First-principles data

At the r2SCAN+U level, Cu₂NiTeO₆ (I2₁2₁2₁, #24) shows a size of the spin moment per copper atom with spin-orbit interaction included of 0.67 μ_B, a size of the spin moment per nickel atom with spin-orbit interaction included of 1.68 μ_B and a total spin magnetic moment with spin-orbit coupling of 1.00 μB per formula unit. At the r2SCAN+rVV10 level, Sr2ZnBi5 (I4mm) shows an E_form of -0.4 eV atom⁻¹.